DFT results

formula & symmetry & theory & reflectance (450 nm) [%] & reflectance (550 nm) [%] & reflectance (633 nm) [%] & reflectance (650 nm) [%] \\
\hline
AgSr$_2$Sb & #38 & r2SCAN+rVV10 & 36 & 33 & 44 & 45 \\